r2SCAN run on hexagonal C3 Lu2 N6 (P6_322) finished: bulk modulus B = 86 GPa
r2SCAN0 run on triclinic Ba24 Hf5 Hg1 O36 (P1) finished: mass density = 6.81 g/cm3, E_compound − E_competing phases = 87 meV atom⁻¹
r2SCAN+rVV10 run on monoclinic Cu1 Rb2 Se2 Ta1 Te2 (C2/c) finished: calculated band gap = 1.8 eV
HSE06 run on triclinic As1 Bi8 In3 Ir1 O28 Ta3 (P1) finished: calculated SOC-corrected band gap = 1.85 eV, mass density = 8.90 g/cm3, E_compound − E_competing phases = 38 meV atom⁻¹